Simulation summary

At the SevenNet-l3i5 (machine-learned potential) level, the Sn$_\text{Ga}$ defect (next to 3 As and 1 P) in Al$_2$Ga$_3$P$_2$As$_3$ in C2, no. 5 (1-in-9 replacement) shows an energy of substitution of 0.75 eV. At the r2SCAN meta-GGA level, the ordered Ga$_{0.5}$Al$_{0.5}$Sb(110) surface in I$\bar{4}$2d, no. 122 (slab thickness = 8.7 Å) shows an E$_{vac}$ − E$_{CBM}$ of 3.99 eV. At the PET-MAD-S 1.6 (machine-learned potential) level, CuSrAsF in P4/nmm, no. 129 shows a G$_{VRH}$ of 27.94 GPa, a Young's modulus E in the Hill approximation of 73.88 GPa, a stiffness matrix element C11 of 106.3 GPa, a stiffness matrix element C12 of 48.66 GPa, a stiffness matrix element C13 of 59.33 GPa and a stiffness matrix element C33 of 79.20 GPa. At the GGA-PBEsol level, the ZnBaSe$_2$(001) surface in Pnma, no. 62 (slab thickness = 22.8 Å) shows a calculated energy band gap of 1.47 eV.